[DFT (PBE)] rhombohedral S1 Te1 Zn2 in No. 160, (11-20) face, 4.1-Å-thick slab: mean NN distance = 2.359 Å, vertical distance between the film's topmost and bottommost nuclei = 2.872 Å, closest atom–atom distance = 2.276 Å
[DFT (PBEsol)] rock-salt TiC, (001) face, 8.6-Å-thick slab: mean NN distance = 2.104 Å, vertical distance between the film's topmost and bottommost nuclei = 6.519 Å, closest atom–atom distance = 2.069 Å
[PBE+D3(BJ)] α-SnO, 2D slab, 4-layer-thick film: mean NN distance = 2.237 Å, thickness t measured between outermost atomic centres = 16.68 Å, mean layer spacing = 4.779 Å
[DFT (PBEsol)] C54-TiSi2, (010) face, 6.1-Å-thick slab: mean NN distance = 2.506 Å, vertical distance between the film's topmost and bottommost nuclei = 5.160 Å, closest atom–atom distance = 2.476 Å
[DFT (PBE)] rhombohedral Al1 Ga1 Sb2 in No. 160, (11-20) face, 4.4-Å-thick slab: mean NN distance = 2.645 Å, vertical distance between the film's topmost and bottommost nuclei = 2.798 Å, closest atom–atom distance = 2.642 Å
[DFT-LDA] Zn3S2Se in Cc, (010) surface, 5.7 Å film: mean NN distance = 2.260 Å, vertical distance between the film's topmost and bottommost nuclei = 4.255 Å, closest atom–atom distance = 2.220 Å
[DFT (PBE)] rhombohedral Mg1 Pb1 in No. 166, (10-10) face, 9.3-Å-thick slab: mean NN distance = 3.047 Å, vertical distance between the film's topmost and bottommost nuclei = 8.212 Å, closest atom–atom distance = 2.946 Å
[DFT (PBE)] rhombohedral N2 Si1 Zn1 in No. 160, (11-20) face, 9.2-Å-thick slab: mean NN distance = 1.771 Å, vertical distance between the film's topmost and bottommost nuclei = 8.517 Å, closest atom–atom distance = 1.644 Å
[r2SCAN meta-GGA] cubic Nb1 Ru2 Ti1 in No. 225, (110) face, 8.7-Å-thick slab: mean NN distance = 2.609 Å, vertical distance between the film's topmost and bottommost nuclei = 6.776 Å, closest atom–atom distance = 2.504 Å
[DFT (PBE)] orthorhombic Co1 Fe1 Pd2 in No. 47, (110) face, 6.6-Å-thick slab: mean NN distance = 2.596 Å, vertical distance between the film's topmost and bottommost nuclei = 4.375 Å, closest atom–atom distance = 2.577 Å
[PBE+D3(BJ)] Sb2GaP2As in Cm, sheet, 2 layers: mean NN distance = 2.481 Å, thickness t measured between outermost atomic centres = 18.62 Å, mean layer spacing = 10.17 Å
[r2SCAN+D3(BJ)] LaI3 in R-3, sheet, 2 layers: mean NN distance = 3.174 Å, thickness t measured between outermost atomic centres = 10.70 Å, mean layer spacing = 7.072 Å